Computed values

Q: What does GGA-PBE give for NaCN in #186?
A: The net moment is 0.00 μB/atom.

Task: estimate the HSEsol result for ZrIBr2 in #12.
Answer: net moment 0.00 μB/atom

Q: What does r²SCAN+rVV10 give for AuRbBr2 in #121?
A: The net moment is 0.00 μB/atom.

Q: What does r²SCAN give for Rh3Ga in Pm-3m?
A: The net moment is 0.00 μB/atom.

Task: estimate the HSE result for kesterite SnZnCu2S4.
Answer: net moment 0.00 μB/atom

Task: estimate the r²SCAN+U result for CoGeF8 in #14 (remark: the magnetic order is undecided).
Answer: net moment 0.00 μB/atom

Task: estimate the r²SCAN result for NpRbF6 in #225 (remark: the magnetic order is undecided).
Answer: net moment 0.25 μB/atom

Q: What does r²SCAN+rVV10 give for AuCs6SbPo in #174?
A: The net moment is 0.00 μB/atom.

Q: What does rev-vdW-DF2 give for LaSbTe in #129?
A: The net moment is 0.00 μB/atom.

Task: estimate the r²SCAN+rVV10 result for Ag2CdSiPo4 in I-4.
Answer: net moment 0.00 μB/atom

Task: estimate the r²SCAN result for Li3TlP2 in I-42d.
Answer: net moment 0.00 μB/atom

Task: estimate the vdW-DF-cx result for NaGeBr3 in R-3.
Answer: net moment 0.00 μB/atom

Q: What does r²SCAN+rVV10 give for EuLi3Sb2 in #164?
A: The net moment is 0.00 μB/atom.

Task: estimate the optB86b-vdW result for AuTe2Br in Cmcm.
Answer: net moment 0.00 μB/atom

Q: What does r²SCANh give for LuSr2SbO6 in #225?
A: The net moment is 0.00 μB/atom.

Q: What does r²SCAN give for CuMn2LiP2 in #93?
A: The net moment is 0.00 μB/atom.

Q: What does r²SCAN give for Cr2RbF6 in #225?
A: The net moment is 0.78 μB/atom.

Task: estimate the r²SCAN+rVV10 result for Th2MnS5 in #15.
Answer: net moment 0.00 μB/atom

Q: What does GGA-PBE give for VTaO4 in #65?
A: The net moment is 0.33 μB/atom.

Task: estimate the GGA-PBE result for pyrochlore WO3.
Answer: net moment 0.00 μB/atom

Q: What does r²SCAN+rVV10 give for CrAuS2 in #166?
A: The net moment is 0.00 μB/atom.

Task: estimate the r²SCAN result for KRh2AsTe in P4/nmm.
Answer: net moment 0.00 μB/atom

Task: estimate the r²SCAN+rVV10 result for LaNF in #12.
Answer: net moment 0.00 μB/atom

Task: estimate the HSE result for FeO2 in #122.
Answer: net moment 0.00 μB/atom